Calculated properties

compound  method  shortest distance across the interface [Å]  interface dipole Δ [eV]
tetragonal MoO2(101)/trigonal GeO2(10-10) junction  r²SCAN+rVV10  1.75  -0.598
hexagonal WN(10-12)/cubic MgO(100) junction, fit 2  r²SCAN+rVV10  2.15  1.96
cubic LaRu2(110)/monoclinic SrBi2O4(100) junction  r²SCAN+rVV10  2.01  1.52
tetragonal Ta2B(001)/cubic BN(100) junction  r²SCAN+rVV10  2.12  -1.31
TiSi2(001) (Cmcm)/cubic BAs(100) junction, fit 2  r²SCAN+rVV10  1.98  -0.530
orthorhombic Co2Si(100)/cubic MgS(100) junction, fit 2  r²SCAN+rVV10  2.22  0.628
hexagonal Hf(0001)/cubic Na2O(111) junction  r²SCAN+rVV10  3.27  2.01
hexagonal NbN(10-11)/cubic Li2Se(111) junction, fit 4  r²SCAN+rVV10  2.04  2.13
tetragonal TaO2(110)/hexagonal AlN(11-20) junction  r²SCAN+rVV10  1.81  0.615
cubic Ac(100)/cubic LiCl(100) junction  r²SCAN+rVV10  3.39  0.784
orthorhombic NiSi(011)/tetragonal GeO2(101) junction, fit 2  r²SCAN+rVV10  1.62  -0.470
rhombohedral PtCoO2(01-12)/tetragonal MgSb2O6(001) junction, fit 2  r²SCAN+rVV10  1.83  -0.932
TiSi2(111) (Fddd)/monoclinic Ga2O3(100) junction  r²SCAN+rVV10  1.70  0.391
cubic RuAl(110)/cubic NaCl(100) junction, fit 2  r²SCAN+rVV10  2.78  1.53
cubic Nb3Pt(110)/cubic ZnS(110) junction  r²SCAN+rVV10  2.40  -0.766
hexagonal Ti(0001)/GaSe(0001) (P6_3/mmc) junction  r²SCAN+rVV10  2.39  -0.518